At the DFT-r2SCAN level, MoZnN2 in P63mc, #186 shows a per-axis rms displacement of Zn atoms from equilibrium at 0 K of 0.042 angstrom, a per-axis rms displacement of Mo atoms from equilibrium at 0 K of 0.027 angstrom and a per-axis rms displacement of N atoms from equilibrium at 0 K of 0.048 angstrom. At the r2SCAN+rVV10 level, BaSeS2 in P-421m shows a per-axis rms displacement of Ba atoms from equilibrium at 0 K of 0.041 angstrom, a per-axis rms displacement of Se atoms from equilibrium at 0 K of 0.045 angstrom and a per-axis rms displacement of S atoms from equilibrium at 0 K of 0.056 angstrom. According to r2SCAN+U, MnYGeO5 in P-1, #2 has a per-axis rms displacement of Y atoms from equilibrium at 0 K of 0.037 angstrom, a per-axis rms displacement of Mn atoms from equilibrium at 0 K of 0.038 angstrom, a per-axis rms displacement of Ge atoms from equilibrium at 0 K of 0.035 angstrom and a per-axis rms displacement of O atoms from equilibrium at 0 K of 0.056 angstrom. According to DFT-r2SCAN, AgYO2 in P63/mmc, #194 has a per-axis rms displacement of Ag atoms from equilibrium at 0 K of 0.049 angstrom, a per-axis rms displacement of Y atoms from equilibrium at 0 K of 0.037 angstrom and a per-axis rms displacement of O atoms from equilibrium at 0 K of 0.055 angstrom. According to r2SCAN+U, CrSrF4 in I4/mcm, #140 has a per-axis rms displacement of Sr atoms from equilibrium at 0 K of 0.040 angstrom, a per-axis rms displacement of Cr atoms from equilibrium at 0 K of 0.047 angstrom and a per-axis rms displacement of F atoms from equilibrium at 0 K of 0.067 angstrom. At the r2SCAN+rVV10 level, Sr3B2Se6 in C2/c, #15 shows a per-axis rms displacement of Sr atoms from equilibrium at 0 K of 0.046 angstrom, a per-axis rms displacement of B atoms from equilibrium at 0 K of 0.062 angstrom and a per-axis rms displacement of Se atoms from equilibrium at 0 K of 0.046 angstrom. According to r2SCAN+rVV10, YPSe3S in P-1 has a per-axis rms displacement of Y atoms from equilibrium at 0 K of 0.044 angstrom, a per-axis rms displacement of P atoms from equilibrium at 0 K of 0.048 angstrom, a per-axis rms displacement of Se atoms from equilibrium at 0 K of 0.047 angstrom and a per-axis rms displacement of S atoms from equilibrium at 0 K of 0.054 angstrom. At the r2SCAN+rVV10 level, NbSe2Br2 in C2/m, #12 shows a per-axis rms displacement of Nb atoms from equilibrium at 0 K of 0.035 angstrom, a per-axis rms displacement of Se atoms from equilibrium at 0 K of 0.045 angstrom and a per-axis rms displacement of Br atoms from equilibrium at 0 K of 0.045 angstrom. At the r2SCAN+rVV10 level, HgAg2SI2 in Cmc21, #36 shows a per-axis rms displacement of Ag atoms from equilibrium at 0 K of 0.062 angstrom, a per-axis rms displacement of Hg atoms from equilibrium at 0 K of 0.046 angstrom, a per-axis rms displacement of S atoms from equilibrium at 0 K of 0.057 angstrom and a per-axis rms displacement of I atoms from equilibrium at 0 K of 0.050 angstrom. According to DFT-r2SCAN, ilmenite BiNaO3 in R-3, #148 has a per-axis rms displacement of Na atoms from equilibrium at 0 K of 0.066 angstrom, a per-axis rms displacement of Bi atoms from equilibrium at 0 K of 0.030 angstrom and a per-axis rms displacement of O atoms from equilibrium at 0 K of 0.059 angstrom. According to DFT-r2SCAN, Ti5S8 in C2/m, #12 has a per-axis rms displacement of Ti atoms from equilibrium at 0 K of 0.046 angstrom and a per-axis rms displacement of S atoms from equilibrium at 0 K of 0.048 angstrom. At the r2SCAN+rVV10 level, CoV2S6 in C2/m shows a per-axis rms displacement of Co atoms from equilibrium at 0 K of 0.046 angstrom, a per-axis rms displacement of V atoms from equilibrium at 0 K of 0.040 angstrom and a per-axis rms displacement of S atoms from equilibrium at 0 K of 0.049 angstrom. At the DFT-r2SCAN level, SrBiO2Br in Cmcm shows a per-axis rms displacement of Sr atoms from equilibrium at 0 K of 0.042 angstrom, a per-axis rms displacement of Bi atoms from equilibrium at 0 K of 0.032 angstrom, a per-axis rms displacement of O atoms from equilibrium at 0 K of 0.058 angstrom and a per-axis rms displacement of Br atoms from equilibrium at 0 K of 0.053 angstrom. According to DFT-r2SCAN, MnN2H4SO4 in Pccn, #56 has a per-axis rms displacement of Mn atoms from equilibrium at 0 K of 0.049 angstrom, a per-axis rms displacement of N atoms from equilibrium at 0 K of 0.069 angstrom, a per-axis rms displacement of H atoms from equilibrium at 0 K of 0.146 angstrom, a per-axis rms displacement of S atoms from equilibrium at 0 K of 0.044 angstrom and a per-axis rms displacement of O atoms from equilibrium at 0 K of 0.067 angstrom. According to DFT-r2SCAN, In3La in Pm-3m, #221 has a per-axis rms displacement of La atoms from equilibrium at 0 K of 0.035 angstrom and a per-axis rms displacement of In atoms from equilibrium at 0 K of 0.045 angstrom. At the r2SCAN+rVV10 level, AlLa3O in Pm-3m, #221 shows a per-axis rms displacement of La atoms from equilibrium at 0 K of 0.038 angstrom, a per-axis rms displacement of Al atoms from equilibrium at 0 K of 0.061 angstrom and a per-axis rms displacement of O atoms from equilibrium at 0 K of 0.058 angstrom.